Simulation summary

SnO₂(110) (rutile, fluorinated, F coverage 9.3 nm⁻²), reaction Sn(tfac)4* → Sn vacancy + Sn(tfac)4(g) (tfac = trifluoroacetylacetonate) at a top Sn atom (originally bonded to 5 O and 1 F), surface area of 1.29 nm² per cell by ωB97M-V//r2SCAN+rVV10 (remark: not checked against measurements; a state may be metastable; crowded by its periodic images; sensitive to the slab's thickness; the last uptake includes an O atom's return to its site) => desorption energy of the volatile etch product 2.66 eV
Si(100)-(2×1), with one F on each dimer atom, etch step (*Si)2(*SiF)CF + HF(g) → (*Si)2CHF + *SiF2 (HF breaking the C-Si dimer bond; C in place of the reacting Si atom), 1.18 nm² cell by rev-vdW-DF2//r2SCAN+rVV10 (remark: not checked against measurements) => initial-state adsorption energy Ead (negative for binding) -0.36 eV
4H-SiC, B_Si-Sc_Si associate, 4H polytype, charge -1, spin 1/2, on the hexagonal site of Si and the quasi-cubic site of Si, about Cs symmetry, nucleus: C with 1 B at 1.82 Å, 3 Si at 1.92 to 1.93 Å and 1 Sc at 2.81 Å, 2.97 Å from the atom with the most spin by HSE06 => A(¹³C) principal value (smallest in magnitude) 19.6 MHz, principal ¹³C hyperfine coupling constant of intermediate magnitude 20.3 MHz, principal ¹³C hyperfine coupling constant of largest magnitude 35.1 MHz, core spin-polarisation contribution to the ¹³C Fermi contact term -5.31 MHz
amorphous oxide with a metal composition of In:Ga:Zn = 3:1:1, In atom (bonded to 6 O; 3.97 Å from the defect) at an O vacancy (charge 0; the missing O was bonded to 4 In; nearest metals In at 1.9 Å, In at 2.3 Å, In at 2.6 Å, In at 2.6 Å and In at 2.8 Å) by LAK on r2SCAN geometries (remark: such values missed their lab check, which had only other elements; a learned potential made the glass; it may ionize in a larger cell) => C_Q(¹¹⁵In) -176 MHz
Ti₃SiC₂ [P6₃/mmc], Hf_Ti, most favorable crystallographically distinct site by PBEsol on r2SCAN geometries (remark: not checked against measurements) => defect formation energy of dissolved Hf, chemical potentials fixed by bulk Hf and bulk Ti 0.27 eV
unsupported (011̄1) film of hexagonal (P-3m1) La₂O₃, 6 cation layers thick, 3.9 × 3.9 × 6.1 Å cell setting, 2×1 lateral supercell, uptake of 3 HF per 55 Å² of each surface by LDA on r2SCAN+rVV10 geometries (remark: not checked against measurements) => surface formation energy (mean of both faces, relative to the crystal and free HF at 0 K) -1.04 J m-2, energy relative to bulk hexagonal (P-3m1) phase and free HF at 0 K -295.2 meV per cation, [E(slab + n HF) − E(bare slab) − n E(HF)]/n -2.154 eV
near-interface Ge dangling bond backed by three Ge, GeO₂ on Ge(001), 0.9 Å into the Ge from interface 1, total charge 0, reaction: among the atoms of Ge• + NH3, a step that breaks Ge-Ge and N-H and forms Ge-H and Ge-N by HISS (remark: one path at one site in one model; a more direct path may be much lower; an end point may not be fully relaxed; may include a change elsewhere in the stack; more than one step, with one saddle converged; not checked against measurements) => forward activation energy 2.26 eV
Al₇BN₈ [Cm], Cd_Al, ordered alloy, Wyckoff position 4b, coordinated by 4 N at an average distance of 1.90 Å by HSE06 (remark: this charge state isn't settled) => closest cadmium–nitrogen distance, charge state +3 2.02 Å, Cd displacement from the ideal lattice site, charge state +3 0.34 Å, closest cadmium–nitrogen distance, charge state +2 2.04 Å, Cd displacement from the ideal lattice site, charge state +2 0.39 Å, closest cadmium–nitrogen distance, charge state -1 2.13 Å, Cd displacement from the ideal lattice site, charge state -1 0.06 Å
wurtzite GaN alloyed with Mg and Si at 8.33% and 8.33% of the cation sites, respectively, (0001) film, 0% biaxial strain, one Ga₄₀Mg₄Si₄N₄₈ SQS by r2SCAN+rVV10 => Q_Bader(Ga), mean 1.67 e
amorphous In-Ga-Zn oxide (In:Ga:Zn = 2:1:1), Ga atom (bonded to 4 O; 3.37 Å from the defect) at an O vacancy holding one H (charge -1; as H on metal; the missing O was bonded to 3 In and 1 Zn; nearest metals Zn at 1.7 Å, In at 1.9 Å, In at 2.0 Å, In at 2.4 Å and Ga at 3.7 Å) by r2SCAN (remark: such values missed their lab check; a learned potential made the glass; it may ionize in a larger cell; metals trap two of the electrons, and in HSE06 such forms are almost never as stable as charge +1) => ⁷¹Ga quadrupole coupling constant (C_Q) 20.0 MHz, quadrupolar asymmetry parameter ηQ 0.85
an O vacancy with added 2 H near the interface of amorphous SiO2 on amorphous InGaZnO4, 2.2 Å into the amorphous InGaZnO4 from interface 2 by HSE06 (remark: one site in one model; shallow levels aren't counted; the passivant doesn't stay bonded at the defect; a nearby site is lower; a lower state of another sort isn't counted; includes a wider rearrangement of the stack) => charge state stable throughout the band gap of amorphous InGaZnO₄ 4 e
α-quartz SiO₂, C_Si-Zr_Si associate, charge +1, spin 1/2, about C1 symmetry, nucleus: Si with 4 O at 1.60 to 1.68 Å, 1.68 Å from the atom with the most spin by PBEsol on HSE06 geometries (remark: the isotropic part lacks core polarization) => A_iso(²⁹Si) 37.4 MHz, anisotropic part b of the silicon-29 hyperfine interaction (where A∥ = a + 2b) -0.79 MHz